First-principles data

Compound & Symmetry & Theory & (Vxx − Vyy)/Vzz at the Ru site & Principal EFG component Vzz at the Pt site [×10²¹ V/m²] & (Vxx − Vyy)/Vzz at the Pt site \\
\hline
Sr2RuPtIn4 & Amm2 & r2SCAN & 0.45 & 16.5 & 0.29 \\